compound & symmetry & theory & formation enthalpy [eV/atom] \\
\hline
RuCo2GeSi2 & P4mm & MS-PBEl & -0.37 \\